Calculated properties

With r²SCAN+U, we obtain for TlIn<sub>2</sub>NpI<sub>6</sub> (R3, rhombohedral) an electrons per atom (filled shells, Np 6d) of 1.8, an electrons per atom (filled shells, Np 5f) of 4.2, a band centre from the valence band top (filled shells, Np 5f) of -0.91 eV, an electrons per atom (filled shells, I 5p) of 5.3 and a band centre from the valence band top (filled shells, I 5p) of -2.05 eV.
With DFT (r2SCAN), we obtain for Pd<sub>2</sub>Pt<sub>3</sub>Zn<sub>4</sub> (P-3m1, trigonal) an electrons per atom (filled shells, Pd 4d) of 9.5, a band centre from the Fermi level (filled shells, Pd 4d) of -2.99 eV, an electrons per atom (filled shells, Pt 5d) of 9.3, a band centre from the Fermi level (filled shells, Pt 5d) of -3.05 eV, an electrons per atom (filled shells, Zn 3d) of 10 and a band centre from the Fermi level (filled shells, Zn 3d) of -7.26 eV.
With DFT (r2SCAN), we obtain for CeGdCu2O2Te2 (P4mm) an electrons per atom (filled shells, Ce 5d) of 1.3, a band centre from the valence band top (filled shells, Ce 5d) of -4.92 eV, an electrons per atom (filled shells, Ce 4f) of 1.2, a band centre from the valence band top (filled shells, Ce 4f) of -0.44 eV, an electrons per atom (filled shells, Gd 5d) of 1.3 and a band centre from the valence band top (filled shells, Gd 5d) of -4.94 eV.
Calculations on ScHfAg2Sn2 (P3m1) with DFT (r2SCAN) yield an electrons per atom (filled shells, Sc 3d) of 1.9, a band centre from the Fermi level (filled shells, Sc 3d) of -1.94 eV, an electrons per atom (filled shells, Hf 5d) of 3.1, a band centre from the Fermi level (filled shells, Hf 5d) of -2.38 eV, an electrons per atom (filled shells, Ag 4d) of 9.7 and a band centre from the Fermi level (filled shells, Ag 4d) of -5.91 eV.
Calculations on Sc<sub>2</sub>O<sub>2</sub>Te (P6<sub>3</sub>/mmc, hexagonal) with DFT (r2SCAN) yield an electrons per atom (filled shells, Sc 3d) of 1.4, a band centre from the Fermi level (filled shells, Sc 3d) of -5.13 eV, an electrons per atom (filled shells, O 2p) of 5.0, a band centre from the Fermi level (filled shells, O 2p) of -5.79 eV, an electrons per atom (filled shells, Te 5s) of 1.7 and a band centre from the Fermi level (filled shells, Te 5s) of -11.99 eV.
Calculations on BaAg<sub>2</sub>SnSe<sub>4</sub> (Ama2, orthorhombic) with r²SCAN+rVV10 yield an electrons per atom (filled shells, Sn 5p) of 2.1, an electrons per atom (filled shells, Se 4p) of 4.8 and a band centre from the valence band top (filled shells, Se 4p) of -2.54 eV.
With DFT (r2SCAN), we obtain for ScNi4Zn8 (I4/mmm) an electrons per atom (filled shells, Sc 3d) of 2.1, a band centre from the Fermi level (filled shells, Sc 3d) of -2.05 eV, an electrons per atom (filled shells, Ni 3d) of 9.0, a band centre from the Fermi level (filled shells, Ni 3d) of -1.87 eV, an electrons per atom (filled shells, Zn 3d) of 10 and a band centre from the Fermi level (filled shells, Zn 3d) of -7.47 eV.
Calculations on PtSnSe (P2<sub>1</sub>3, cubic) with DFT (r2SCAN) yield an electrons per atom (filled shells, Se 4p) of 4.5 and a band centre from the valence band top (filled shells, Se 4p) of -3.54 eV.
Calculations on Y2AuIn (P4/mmm) with DFT (r2SCAN) yield an electrons per atom (filled shells, In 5p) of 2.4 and a band centre from the Fermi level (filled shells, In 5p) of -2.06 eV.
Calculations on TlAg<sub>2</sub>CaCl<sub>8</sub> (P2/m, monoclinic) with r²SCAN+rVV10 yield an electrons per atom (filled shells, Tl 6s) of 1.1, a band centre from the valence band top (filled shells, Tl 6s) of -6.62 eV, an electrons per atom (filled shells, Tl 6p) of 1.3, an electrons per atom (filled shells, Ag 4d) of 9.7, a band centre from the valence band top (filled shells, Ag 4d) of -2.55 eV and an electrons per atom (filled shells, Cl 3p) of 5.5.
Calculations on Ag2TiF7 (C2/c) with DFT (r2SCAN) yield an electrons per atom (filled shells, Ag 4d) of 9.6, a band centre from the valence band top (filled shells, Ag 4d) of -1.50 eV, an electrons per atom (filled shells, Ti 3d) of 1.7, a band centre from the valence band top (filled shells, Ti 3d) of -4.70 eV, an electrons per atom (filled shells, F 2p) of 5.6 and a band centre from the valence band top (filled shells, F 2p) of -3.68 eV.
With DFT (r2SCAN), we obtain for Y<sub>2</sub>Pt<sub>4</sub>ZnAl<sub>3</sub> (P-4m2, tetragonal) an electrons per atom (filled shells, Y 4d) of 2.0, a band centre from the Fermi level (filled shells, Y 4d) of -2.79 eV, an electrons per atom (filled shells, Pt 5d) of 9.1, a band centre from the Fermi level (filled shells, Pt 5d) of -3.99 eV, an electrons per atom (filled shells, Zn 3d) of 9.9 and a band centre from the Fermi level (filled shells, Zn 3d) of -7.45 eV.
Calculations on K5ReO6 (C2/m) with DFT (r2SCAN) yield an electrons per atom (filled shells, K 3p) of 6.0, a band centre from the valence band top (filled shells, K 3p) of -12.28 eV, an electrons per atom (filled shells, Re 5d) of 3.8, a band centre from the valence band top (filled shells, Re 5d) of -4.21 eV, an electrons per atom (filled shells, O 2p) of 5.0 and a band centre from the valence band top (filled shells, O 2p) of -1.57 eV.
With DFT (r2SCAN), we obtain for Sr<sub>2</sub>Mg<sub>15</sub>In<sub>2</sub> (R-3m, rhombohedral) an electrons per atom (filled shells, In 5s) of 1.6, a band centre from the Fermi level (filled shells, In 5s) of -5.38 eV, an electrons per atom (filled shells, In 5p) of 3.4 and a band centre from the Fermi level (filled shells, In 5p) of -2.37 eV.
With DFT (r2SCAN), we obtain for CuAsO4 (C2/c) an electrons per atom (filled shells, O 2p) of 4.9 and a band centre from the valence band top (filled shells, O 2p) of -2.64 eV.
Calculations on MnCo<sub>2</sub>NiN (P4/mmm, tetragonal) with DFT (r2SCAN) yield an electrons per atom (filled shells, N 2p) of 4.3 and a band centre from the Fermi level (filled shells, N 2p) of -6.87 eV.
Calculations on C<sub>16</sub>H<sub>16</sub>N<sub>4</sub>O<sub>4</sub> (P-1, triclinic) with r²SCAN+rVV10 yield an electrons per atom (filled shells, C 2p) of 2.6, a band centre from the valence band top (filled shells, C 2p) of -4.60 eV, an electrons per atom (filled shells, H 1s) of 0.6, a band centre from the valence band top (filled shells, H 1s) of -6.30 eV, an electrons per atom (filled shells, O 2p) of 4.7 and a band centre from the valence band top (filled shells, O 2p) of -2.34 eV.
With r²SCAN+rVV10, we obtain for CsIn<sub>5</sub>Br<sub>6</sub> (C2/m, monoclinic) an electrons per atom (filled shells, Cs 5p) of 6.0, a band centre from the valence band top (filled shells, Cs 5p) of -8.69 eV, an electrons per atom (filled shells, In 5s) of 1.9, a band centre from the valence band top (filled shells, In 5s) of -3.09 eV, an electrons per atom (filled shells, In 5p) of 0.9 and an electrons per atom (filled shells, Br 4p) of 5.4.
Calculations on YAg<sub>2</sub>Al<sub>5</sub> (Immm, orthorhombic) with DFT (r2SCAN) yield an electrons per atom (filled shells, Y 4d) of 2.1, a band centre from the Fermi level (filled shells, Y 4d) of -2.48 eV, an electrons per atom (filled shells, Ag 4d) of 9.7, a band centre from the Fermi level (filled shells, Ag 4d) of -6.55 eV, an electrons per atom (filled shells, Al 3p) of 2.3 and a band centre from the Fermi level (filled shells, Al 3p) of -3.91 eV.
Calculations on Ba<sub>3</sub>TeSe<sub>2</sub> (P-3m1, trigonal) with r²SCAN+rVV10 yield an electrons per atom (filled shells, Se 4p) of 5.5 and a band centre from the valence band top (filled shells, Se 4p) of -1.22 eV.
Calculations on Zr<sub>2</sub>Cu<sub>2</sub>Al (Cmmm, orthorhombic) with DFT (r2SCAN) yield an electrons per atom (filled shells, Zr 4d) of 3.2, a band centre from the Fermi level (filled shells, Zr 4d) of -1.96 eV, an electrons per atom (filled shells, Cu 3d) of 9.6, a band centre from the Fermi level (filled shells, Cu 3d) of -3.53 eV, an electrons per atom (filled shells, Al 3p) of 2.5 and a band centre from the Fermi level (filled shells, Al 3p) of -2.52 eV.
With DFT (r2SCAN), we obtain for ScRhBi<sub>2</sub> (P4/nmm, tetragonal) an electrons per atom (filled shells, Bi 6p) of 3.4 and a band centre from the Fermi level (filled shells, Bi 6p) of -3.38 eV.
With DFT (r2SCAN), we obtain for Ni3Sn4 (R-3m) an electrons per atom (filled shells, Ni 3d) of 8.9, a band centre from the Fermi level (filled shells, Ni 3d) of -2.03 eV, an electrons per atom (filled shells, Sn 5s) of 1.5, a band centre from the Fermi level (filled shells, Sn 5s) of -7.53 eV, an electrons per atom (filled shells, Sn 5p) of 2.7 and a band centre from the Fermi level (filled shells, Sn 5p) of -3.63 eV.
Calculations on La<sub>2</sub>Ni<sub>3</sub>P<sub>4</sub> (P-4m2, tetragonal) with DFT (r2SCAN) yield an electrons per atom (filled shells, La 5d) of 2.3, an electrons per atom (filled shells, La 4f) of 0.2, a band centre from the Fermi level (filled shells, La 4f) of -2.10 eV, an electrons per atom (filled shells, Ni 3d) of 8.9, a band centre from the Fermi level (filled shells, Ni 3d) of -2.14 eV and an electrons per atom (filled shells, P 3p) of 3.7.
Calculations on La<sub>2</sub>Al<sub>2</sub>Si (Cmcm, orthorhombic) with DFT (r2SCAN) yield an electrons per atom (filled shells, La 5d) of 2.2, a band centre from the Fermi level (filled shells, La 5d) of -1.66 eV, an electrons per atom (filled shells, La 4f) of 0.1, a band centre from the Fermi level (filled shells, La 4f) of -1.48 eV, an electrons per atom (filled shells, Al 3p) of 2.2 and a band centre from the Fermi level (filled shells, Al 3p) of -2.37 eV.
Calculations on ZnIn<sub>14</sub>Sn (P4/mmm, tetragonal) with DFT (r2SCAN) yield an electrons per atom (filled shells, Sn 5s) of 1.6, a band centre from the Fermi level (filled shells, Sn 5s) of -6.42 eV, an electrons per atom (filled shells, Sn 5p) of 2.3 and a band centre from the Fermi level (filled shells, Sn 5p) of -3.18 eV.
Calculations on CuMn<sub>3</sub>Cl<sub>8</sub> (C2/m, monoclinic) with r²SCAN+U+rVV10 yield an electrons per atom (filled shells, Cu 3d) of 9.4, a band centre from the valence band top (filled shells, Cu 3d) of -2.48 eV, an electrons per atom (filled shells, Mn 3d) of 5.2, a band centre from the valence band top (filled shells, Mn 3d) of -2.93 eV, an electrons per atom (filled shells, Cl 3p) of 5.6 and a band centre from the valence band top (filled shells, Cl 3p) of -2.79 eV.
Calculations on RhBi<sub>4</sub> (P4/nbm, tetragonal) with r²SCAN+rVV10 yield an electrons per atom (filled shells, Rh 4d) of 8.4, a band centre from the Fermi level (filled shells, Rh 4d) of -2.54 eV, an electrons per atom (filled shells, Bi 6s) of 1.9, a band centre from the Fermi level (filled shells, Bi 6s) of -11.02 eV, an electrons per atom (filled shells, Bi 6p) of 3.0 and a band centre from the Fermi level (filled shells, Bi 6p) of -3.17 eV.
Calculations on Ba<sub>3</sub>SrGe<sub>2</sub>O<sub>8</sub> (P-3m1, trigonal) with DFT (r2SCAN) yield an electrons per atom (filled shells, O 2p) of 5.2 and a band centre from the valence band top (filled shells, O 2p) of -1.30 eV.
With DFT (r2SCAN), we obtain for Cr6CN2 (P-31m) an electrons per atom (filled shells, Cr 3d) of 4.8, a band centre from the Fermi level (filled shells, Cr 3d) of -2.38 eV, an electrons per atom (filled shells, C 2p) of 3.4, a band centre from the Fermi level (filled shells, C 2p) of -4.75 eV, an electrons per atom (filled shells, N 2p) of 4.1 and a band centre from the Fermi level (filled shells, N 2p) of -6.17 eV.
With DFT (r2SCAN), we obtain for CuNO3 (R-3c) an electrons per atom (filled shells, Cu 3d) of 9.7, a band centre from the valence band top (filled shells, Cu 3d) of -1.06 eV, an electrons per atom (filled shells, N 2p) of 1.9, a band centre from the valence band top (filled shells, N 2p) of -10.26 eV, an electrons per atom (filled shells, O 2p) of 4.3 and a band centre from the valence band top (filled shells, O 2p) of -6.04 eV.
Calculations on NaLiMoO<sub>4</sub> (Cmcm, orthorhombic) with DFT (r2SCAN) yield an electrons per atom (filled shells, Mo 4d) of 3.4, a band centre from the valence band top (filled shells, Mo 4d) of -3.37 eV, an electrons per atom (filled shells, O 2p) of 4.9 and a band centre from the valence band top (filled shells, O 2p) of -1.61 eV.